Computed values

When hole-type charge carriers in ordered Mg2.5Zn0.5N2 (Pmmn) is calculated with HSE06 + spin-orbit coupling, the Seebeck coefficient at 300 K and a carrier concentration of 1e+18 cm⁻³ is 659 μV K⁻¹, the Seebeck coefficient at 300 K and a carrier concentration of 1e+19 cm⁻³ is 462 μV K⁻¹, the Seebeck coefficient at 300 K and a carrier concentration of 1e+20 cm⁻³ is 270 μV K⁻¹ and the Seebeck coefficient at 300 K and a carrier concentration of 1e+21 cm⁻³ is 98 μV K⁻¹.
We ran r2SCAN+U on Sr3Mn2O6 (I4/mmm) (remark: without LO-TO splitting) and found that its top zone-centre optical mode is 560 cm-1.
We ran r2SCAN+rVV10 on SrCa5Se6 (C2/m) and found that its Sr root mean square displacement (1D RMSD) at 298 K is 0.091 Å, its Ca root mean square displacement (1D RMSD) at 298 K is 0.097 Å and its Se root mean square displacement (1D RMSD) at 298 K is 0.091 Å.
We ran r2SCAN + spin-orbit coupling on electrons in the conduction band of AuGaO2 (R-3m) (remark: The undoped crystal's own electrons and holes change the coefficient by 10 μV/K or more up to 10¹⁸ per cm³ at 300 K, up to 10¹⁹ at 600 K and up to 10²⁰ at 900 K, and the second set's often at heavier doping and lower temperature too. Those values, of which some even have their sign reversed, hang on the gap, and on giving electrons and holes the same relaxation time. r2SCAN usually makes a gap too narrow. HSE06 gives these bands a gap of 0.94 eV) and found that its Seebeck coefficient at 300 K and a carrier concentration of 1e+18 cm⁻³ is -184 μV K⁻¹, its Seebeck coefficient at 300 K and a carrier concentration of 1e+19 cm⁻³ is -197 μV K⁻¹ and its Seebeck coefficient at 300 K and a carrier concentration of 1e+20 cm⁻³ is -62 μV K⁻¹.